vdW-DF2 run on Ba2HgO3 (barium mercury oxide) (space group No. 15) finished: calculated electronic band gap = 1.4 eV
HISS run on Pd3Zn2O8 (palladium zinc oxide) (space group No. 12), (100) facet, d_slab = 9.4 Å finished: calculated electronic band gap = 3.9 eV